First-principles data

InGaZnO4 in the amorphous phase, Ga atom (with a share of the trapped electrons; neighbours O at 1.89, 1.96 and 1.96 Å; nearest metal Ga at 2.51 Å; 1.84 Å from the defect) at an O vacancy (charge 0; the missing O was bonded to 1 In and 2 Ga; nearest metals Ga at 1.6 Å, Ga at 1.8 Å, In at 2.3 Å, Zn at 2.9 Å and Zn at 3.0 Å) | DFT (r2SCAN) (remark: not checked against measurements; a learned potential made the glass; with the core hole its sign may differ) | Ga 1s XPS binding energy shift (initial-state approximation) referenced to the mean of all Ga sites in the defect-free film: 0.21 eV | Ga 1s binding energy shift in the initial-state approximation, relative to the same atom without the defect: -0.01 eV
amorphous Ga2O3, Ga atom (with a share of the trapped electrons; neighbours O at 1.92, 1.97, 2.00 and 2.10 Å; nearest metal Ga at 2.43 Å; 5.37 Å from the defect) at interstitial H (charge -1; as a hydroxyl; nearest metals Ga at 2.4 Å, Ga at 2.4 Å, Ga at 2.5 Å, Ga at 2.8 Å and Ga at 3.2 Å) | DFT (r2SCAN) (remark: not checked against measurements; a learned potential made the glass; metals trap two of the electrons, and in HSE06 such forms are almost never as stable as charge +1; includes a lasting rearrangement of the glass; without the cell's charged background, about 0.2 eV higher per unit of positive charge; with the core hole its sign may differ) | Ga 1s XPS binding energy shift (initial-state approximation) referenced to the mean of all Ga sites in the defect-free film: -0.41 eV | Ga 1s binding energy shift in the initial-state approximation, relative to the same atom without the defect: 0.14 eV
amorphous indium-gallium oxide (1:5 In:Ga), Ga atom (bonded to 4 O; to 5 O without the defect; 2.96 Å from the defect) at interstitial H (charge -1; as a hydroxyl; nearest metals Ga at 2.5 Å, Ga at 2.5 Å, Ga at 2.7 Å, Ga at 3.0 Å and Ga at 3.1 Å) | DFT (r2SCAN) (remark: not checked against measurements; a learned potential made the glass; metals trap two of the electrons, and in HSE06 such forms are almost never as stable as charge +1; includes a lasting rearrangement of the glass; without the cell's charged background, about 0.2 eV higher per unit of positive charge; with the core hole its sign may differ) | Ga 1s XPS binding energy shift (initial-state approximation) referenced to the mean of all Ga sites in the defect-free film: -0.33 eV | Ga 1s binding energy shift in the initial-state approximation, relative to the same atom without the defect: -0.06 eV
amorphous mixed oxide of indium, gallium and zinc in the atomic proportions 1:3:6, Ga atom (bonded to 4 O; 3.63 Å from the defect) at an O vacancy holding two H (charge +2; as one H on metal and a hydroxyl; the missing O was bonded to 1 Ga and 3 Zn; nearest metals Ga at 1.8 Å, Zn at 2.1 Å, Zn at 2.3 Å, Zn at 2.8 Å and Zn at 3.3 Å) | DFT (r2SCAN) (remark: not checked against measurements; a learned potential made the glass; the structure isn't a minimum in HSE06; without the cell's charged background, about 0.2 eV higher per unit of positive charge; with the core hole its sign may differ) | Ga 1s XPS binding energy shift (initial-state approximation) referenced to the mean of all Ga sites in the defect-free film: -0.14 eV | Ga 1s binding energy shift in the initial-state approximation, relative to the same atom without the defect: -0.06 eV
amorphous mixed oxide of indium, gallium and zinc in the atomic proportions 1:4:1, Ga atom (bonded to 6 O; 2.55 Å from the defect) at an O vacancy holding two H (charge +2; as one H on metal and a hydroxyl; the missing O was bonded to 1 In and 2 Ga; nearest metals Ga at 1.6 Å, Ga at 2.0 Å, In at 2.6 Å, Ga at 3.2 Å and Ga at 3.3 Å) | DFT (r2SCAN) (remark: not checked against measurements; a learned potential made the glass; without the cell's charged background, about 0.2 eV higher per unit of positive charge; with the core hole its sign may differ) | Ga 1s XPS binding energy shift (initial-state approximation) referenced to the mean of all Ga sites in the defect-free film: -0.02 eV | Ga 1s binding energy shift in the initial-state approximation, relative to the same atom without the defect: 0.20 eV
amorphous In-Ga-Zn oxide (In:Ga:Zn = 1:3:2), Ga atom (bonded to 4 O; 3.46 Å from the defect) at interstitial H (charge +1; as a hydroxyl; nearest metals Ga at 2.4 Å, Ga at 2.5 Å, Ga at 2.5 Å, Ga at 2.7 Å and In at 3.2 Å) | DFT (r2SCAN) (remark: not checked against measurements; a learned potential made the glass; without the cell's charged background, about 0.2 eV higher per unit of positive charge; with the core hole its sign may differ) | Ga 1s XPS binding energy shift (initial-state approximation) referenced to the mean of all Ga sites in the defect-free film: 0.17 eV | Ga 1s binding energy shift in the initial-state approximation, relative to the same atom without the defect: 0.14 eV